Calculated properties

[r2SCAN + T-matrix and Boltzmann transport] zinc-blende aluminium antimonide, substitutional Ge on the Al site (Ge(Al)), charge -1, Ge relaxed off the site, like an interstitial beside a vacancy, no free-carrier scattering, 1e20 defects/cm³ (remark: this method missed its lab check on dopants that give free carriers; the defect's scattering is probably a little low): lattice thermal conductivity at 300 K (free paths limited by boundaries to 20 nm) = 3.82 W/(m K), lattice thermal conductivity at 300 K (free paths limited by boundaries to 100 nm) = 6.75 W/(m K), lattice thermal conductivity at 300 K (free paths limited by boundaries to 1000 nm) = 11.0 W/(m K)
[rev-vdW-DF2] Ir(CH₂CHCH₂)₂(CH₂CHCH)(ads) → Ir(CH₂CHCH₂)₂(ads) + CH₂CHCH(ads) on Ir(100): Ir-C distance in the transition state (breaking bond) = 2.60 Å, magnitude of the transition state's imaginary frequency (rigid slab) = 117 cm-1, net Bader charge on the adsorbate in the transition state = -0.25 e, zero-point correction to the forward barrier = -0.02 eV
[LAK with a full core hole on r2SCAN geometries] a-In-Zn-O (cation ratio In:Zn = 1:3), O atom (neighbours Zn at 1.92 Å (which has 4 O), Zn at 1.95 Å (4 O), Zn at 2.02 Å (4 O), In at 2.15 Å (6 O)), defect-free, quenched sample 6, 1 eV broadening, energy scale calibrated to ZnO's measured peak (remark: such values missed their lab check; a learned potential made the glass): onset of the O K-edge absorption (where the cross-section reaches 0.25 Mb) = 531.96 eV, centroid of the O K-edge absorption (over 528 to 548 eV) = 538.51 eV, peak energy of the O K-edge absorption (1st of 3 peaks) = 534.9 eV, peak energy of the O K-edge absorption (2nd of 3 peaks) = 537.7 eV, peak energy of the O K-edge absorption (3rd of 3 peaks) = 543.6 eV
[DFT-HSE06] O vacancy near the polar 4H-SiC/SiO₂ interfaces (model 3), 5.3 Å into the amorphous SiO2 from interface 1, the Si face, (0001), of 4H-SiC against SiO2, at a site bonded to 2 Si (remark: one site in one model; this method missed its lab check): isotropic Si-29 hyperfine coupling of the atom with the most spin (charge state +1) = -1089.2 MHz
[HSE06 on r2SCAN geometries] amorphous InGaZnO_x (In/Ga/Zn molar ratio 1/4/1), O atom (bonded to 2 In and 1 Ga; to 2 In, 1 Ga and 1 Zn without the defect; 2.20 Å from the defect) at interstitial H (charge -1; as a hydroxyl; nearest metals Zn at 2.3 Å, Ga at 2.3 Å, In at 2.5 Å, Ga at 2.8 Å and Ga at 3.0 Å) (remark: such values missed their lab check; a learned potential made the glass; metals trap two of the electrons, and in HSE06 such forms are almost never as stable as charge +1): quadrupole coupling C_Q of ¹⁷O = 5.06 MHz
[DFT-r2SCAN] amorphous InGaZnO_x (In/Ga/Zn molar ratio 3/2/1), In atom (bonded to 5 O; 3.74 Å from the defect) at interstitial H (charge -1; as H on metal; nearest metals Zn at 1.6 Å, In at 1.9 Å, In at 2.8 Å, Ga at 3.1 Å and In at 3.4 Å) (remark: such values missed their lab check, which had only other elements; a learned potential made the glass; usually not the lowest form at this charge; includes a lasting rearrangement of the glass; the sign means little, as η is near 1): quadrupole coupling C_Q of ¹¹⁵In = -138 MHz, field-gradient asymmetry η = 0.95
[TASK on r2SCAN geometries] Zn₂SnO₄ (P₄₁₂₂), with 3.12% of O replaced by H (1.5 × 10^21 cm^-3), periodic array of neutral dopants, site beside 3 Zn and 1 Sn, at the undoped r2SCAN lattice, site symmetry 1, no spin-orbit coupling (remark: the same calculation in HSE06 missed its lab check): calculated change in the band gap (undoped host with as many electrons in jellium) = -0.055 eV, rise of the absorption edge (undoped host with as many electrons in jellium) = 1.244 eV, optical effective mass (undoped host with as many electrons in jellium) = 0.481 m_e, unscreened plasma energy (undoped host with as many electrons in jellium) = 2.10 eV
[r2SCAN+rVV10] tetragonal (P42/nmc) ZrO₂ co-doped with 6.25 at.% Ba and 12.5 at.% Nb (cation basis), stress-free, one quasi-random Zr26Nb4Ba2O64 cell (remark: the tetragonal cell is distorted, and is tetragonal only on average): mean Bader charge of Nb = 2.84 e, mean Bader charge of Zr = 2.69 e, mean Bader charge of Ba = 1.56 e, mean Bader charge of O = -1.32 e
[RPBE//rev-vdW-DF2] surface reaction CH₂CH(CH₂)O_ads → CH₂CH(CH)O_ads + H_ads on single-crystal Rh(100) (remark: not checked against measurements): reaction energy (each species adsorbed separately) = 0.20 eV
[PBEsol on r2SCAN geometries] NbN (niobium mononitride) [P-6m2, #187], substitutional In on the Nb site (In(Nb)), rich limits set by the pure elements or spontaneous vacancies, ignoring other compounds (remark: not checked against measurements): solution energy (Nb-rich, In from bulk In) = 5.07 eV, solution energy (N-rich, In from bulk In) = 2.41 eV
[DFT-r2SCAN] InGaZnO₄ quenched into the amorphous state at 3 K ps⁻¹, O atom (bonded to 1 In, 1 Ga and 2 Zn; 2.90 Å from the defect) at an O vacancy holding one H (charge +1; as H on metal; the missing O was bonded to 1 In, 1 Ga and 1 Zn; nearest metals Ga at 1.9 Å, Zn at 1.9 Å, In at 2.2 Å, Ga at 3.5 Å and Ga at 3.5 Å) (remark: such values missed their lab check; a learned potential made the glass): quadrupole coupling C_Q of ¹⁷O = -1.26 MHz, field-gradient asymmetry η = 0.79
[DFT-r2SCAN] NiSi (nickel monosilicide) [Pnma, #62], solute Cd atoms, rich limits set by the pure elements or spontaneous vacancies, ignoring other compounds (remark: not checked against measurements): equilibrium activation energy of diffusion as an interstitial, from its most stable site (Ni-rich) = 5.11 eV, equilibrium activation energy of diffusion as an interstitial, from its most stable site (Si-rich) = 4.16 eV
[LDA on r2SCAN+rVV10 geometries] a free-standing (001) film of 8 cation layers cut from polar orthorhombic (Pca21) HfO2, polar axis c, 1×2 cell, with 1 × (O²⁻ added on the positive face and O²⁻ taken off on the negative face) per 52 Å² cell (remark: not checked against measurements): vacuum level at the polarization's positive face minus that at its negative face = -0.35 eV
[RPBE] Co segregated to the (21-31) twin boundary in hexagonal close-packed Ru, 1.07 solute atoms per nm² (remark: the same calculation in r2SCAN missed its lab check): segregation energy from its most stable site in bulk Ru (negative if bound) (most stable site) = -0.42 eV
[r2SCAN+rVV10 on rev-vdW-DF2 geometries] clean Al(111), ordered monolayer of the alkyne C6H10 (R-C≡CH → RCC* + ½ H2, R = butyl), 4.15 molecules per nm², 2 per cell (remark: not checked against measurements): work function of the uncoated surface = 4.17 eV
[BEEF-vdW on rescaled rev-vdW-DF2 geometries] substitutional Pd at the Al site 4.4 Å below the Al/Ir-terminated IrAl(110) surface (remark: the same calculation in rev-vdW-DF2 missed its lab check on pure metals): substitution energy (Pd taken from solid Pd, Al returned to solid Al) = 3.07 eV
[ωB97M-V/C-PCM//B3LYP-D4] Ga–P bond cleavage in GaCl₂(H₂O)-PH₂ (a cluster model of GaP) by HCl in aqueous solution, 3 further explicit waters, etchant at 1 mol/L, its parts already together, a path on which the metal first binds the new group (remark: this method missed its lab check; the vibrations don't confirm a saddle; includes the metal's uptake of water; the metal may hold too few waters): Gibbs energy of the second transition state relative to the separated reactants (Ga-Cl forms, 25 °C) = 4.1 kJ/mol
[DFT-r2SCAN] AlN (aluminium nitride) [P6₃mc, #186], Mg_i at the threading screw dislocation (b = c), Burgers vector [0001], line along [0001], lowest core structure found, one defect per 10.0 Å of line (remark: this method missed its lab check in Si; the core shifts or is rebuilt, so it depends on the defects' spacing): binding energy to the dislocation (positive if they attract, Fermi level 1.18 eV above the valence band) = 4.37 eV, binding energy to the dislocation (positive if they attract, Fermi level 3.33 eV above the valence band) = 8.42 eV
[r2SCAN on HSE06 geometries] C-type yttrium(III) oxide, vacancy-Zr pair (v(O)–Zr(Y)), charge 0, spin 1/2, on the Y site with 6 O at a mean 2.28 Å, about C1 symmetry, nucleus: O with 4 Y at 2.23 to 2.30 Å, 4.28 Å from the atom with the most spin (remark: in a test radical the isotropic part was over 25% off the all-electron value): isotropic ¹⁷O hyperfine coupling a = -9.22 MHz, axial ¹⁷O hyperfine coupling b (A∥ = a + 2b) = -2.80 MHz
[DFT-HSE06] silicon vacancy near the interface between SiO₂ and Si₀.₅Ge₀.₅(001) strained to the Si lattice, 0.9 Å into the Si0.5Ge0.5 from interface 1, at a site bonded to 1 Ge + 2 O + 1 Si, Fermi level at the VBM of Si0.5Ge0.5, against Si (remark: one site in one model; the defect moves or rebonds away from this site; not checked against measurements): formation energy (charge -1) = 1.40 eV
[DFT-PBEsol] Na-alloyed KTaO₃ perovskite with 4 Na on the K sublattice per 8 formula units, one quasi-random cell, stress-free, space group Pmmm, pseudocubic axes a ≤ b ≤ c (remark: the same calculation in r2SCAN+rVV10 missed its lab check; functionals give different space groups; the soft mode is very sensitive to the pseudopotentials): soft-mode frequency along a = 55 cm-1, soft-mode frequency along b = 38 cm-1, soft-mode frequency along c = 45 cm-1, soft-mode share of the ionic permittivity along a = 0.83, soft-mode share of the ionic permittivity along b = 0.94, soft-mode share of the ionic permittivity along c = 0.94
[r2SCAN with semicore states] a-Ga-Zn-O (cation ratio Ga:Zn = 1:2), O atom (bonded to 1 Ga and 3 Zn at 1.85 to 2.13 Å), defect-free, quenched sample 4 (remark: such values missed their lab check; a learned potential made the glass): quadrupole coupling C_Q of ¹⁷O = -2.29 MHz
[PBE0-D3(BJ)/SMD//B3LYP-D4] Zr-O bond-breaking reaction in wet etching of Zr silicate by aqueous H₃PO₄ (cluster model ZrF₃-OSi(OH)₃), 3 further explicit waters, etchant at 1 mol/L, a path on which the metal first binds the new group (remark: this method missed its lab check; the change with temperature is unreliable; the metal has fewer neighbors than in many solids, so may react far more easily than its film; the metal may hold too few waters; ωB97M-V's barriers on metals are below measured ones; forms with a further bridge, which can be much lower, were left out): log10 of the Eyring rate per bond in s⁻¹ (80 °C, 1 mol/L of etchant) = 7.6, log10 of the Eyring rate per bond in s⁻¹ (160 °C, 1 mol/L of etchant) = 8.6
[rev-vdW-DF2] adlayer of RuCp on Al/Ru-terminated RuAl(110), 1.01 nm² cell (remark: a forced packing, past saturation): work function (4.9 per nm²) = 4.15 eV, mean Bader charge per adsorbate (4.9 per nm²) = -0.49 e
[PBEsol + Kubo-Greenwood] Co2Si [Pnma], randomly placed Co atoms on Si sites, 12.0 per 100 lattice sites, or 36% of the Si sites, begun with parallel moments, atoms at rest, averaged over directions, two spin channels in parallel (remark: may be somewhat high, as the method gives the perfect crystal a resistivity too; spin mixing could raise it; unreliable and perhaps mostly an artifact, as the method gives even the perfect crystal a sizable resistivity; the host has few or slow carriers, so it may be off severalfold; functionals differ widely on it; any ferromagnetism of this host is weak, and may not be real): residual resistivity = 79.8 μΩ cm, residual resistivity per defect concentration = 6.7 μΩ cm per % of sites
[CCSD(T) with measured sublimation enthalpies and rev-vdW-DF2's formation energy of the solid] reaction 1/2 [ScCl3]2(g) + SiCl4(g) + 7/2 H2(g) → ScSi(s) + 7 HCl(g): reaction enthalpy at 298 K = 6.53 eV
[DD-PBE0 on HSE06 geometries] wurtzite gallium(III) nitride [P6₃mc, #186], substitutional Nb on the Ga site (Nb(Ga)), charge 0, spin 1, about C3v symmetry, nucleus: Nb with 4 N at 2.06 to 2.16 Å, part of the defect and with the most spin (remark: transition-metal guests' couplings missed their lab check; much of the isotropic part may be the PAW potential's error; the PAW potential put a test molecule's isotropic part far off; the orbital term is left out, and may be large): isotropic ⁹³Nb hyperfine coupling a = -168 MHz
[optB88-vdW//rev-vdW-DF2] Si₃H₈* dissociating into SiH₃SiH₂SiH₂* and H* on Ru/Si-terminated RuSi (CsCl type) (110) precovered with 2.1 trimethylenemethane per square nanometre, 0.97 nm² cell, tmm: trimethylenemethane (remark: the same calculation in rev-vdW-DF2 missed its lab check on clean surfaces' barriers; an adsorbate has partly split; it may split as it lands): activation barrier from the adsorbed reactant = 1.19 eV
[DFT-r2SCAN] a-In-Ga-O (cation ratio In:Ga = 2:1), O atom (bonded to 1 In and 2 Ga; 2.59 Å from the defect) at an O vacancy with one H 2.8 Å away (charge -1; as H on metal; the missing O was bonded to 2 In and 2 Ga; the metals nearest to the vacant site are In at 1.8 Å, Ga at 1.9 Å, In at 2.2 Å, Ga at 2.5 Å and Ga at 3.6 Å) (remark: such values missed their lab check; a learned potential made the glass; metals trap two of the electrons, and in HSE06 such forms are almost never as stable as charge +1; includes a lasting rearrangement of the glass): quadrupole coupling C_Q of ¹⁷O = 4.56 MHz, field-gradient asymmetry η = 0.33
[r2SCAN on PBEsol geometries] amorphous LaSi2, melt-quenched (remark: a learned potential made the glass): rough share of the projected density of states at the Fermi level (on La) = 62 %, rough share of the projected density of states at the Fermi level (on Si) = 38 %
[a mean-field microkinetic model on rev-vdW-DF2 (worse than guessing on published processes)] thermal ALD of Pt on Pt(111) using sequential pulses of Pt(acac)2, HI and H₂, doses: 10 Pa for 2 s then 100 Pa for 10 s then 100 Pa for 10 s, with 5 s purges, acac: acetylacetonate (remark: this model missed its lab check; the model has no sink for the precursor's carbon, so any that stays limits growth; no sign that the precursor is stable; the precursor may go on decomposing, so the real window may end far lower; the film may be impure; by-products leave only because the model's crowding weakens their binding; the window has gaps): highest temperature of the ALD window (scanned from 50 to 400 °C) = 400 °C
[HISS] monoclinic gallia, vacancy-F pair (v(Ga)–F(O)), on the Ga site with 4 O neighbours at a mean 1.84 Å and the O site with 3 Ga neighbours at a mean 1.91 Å, net spin 3 μB at charge +1 and 2 μB at charge 0, in a metastable form at charge 0 (remark: the spin is unsure; such values missed their lab check): relaxation energy (charge +1, from the geometry of charge 0) = 1.44 eV, Huang Rhys factor (charge +1, from the geometry of charge 0) = 34, effective phonon energy (charge +1, along the +1/0 configuration coordinate) = 37 meV, relaxation energy (charge 0, from the geometry of charge +1) = 1.52 eV, Huang Rhys factor (charge 0, from the geometry of charge +1) = 33, effective phonon energy (charge 0, along the +1/0 configuration coordinate) = 41 meV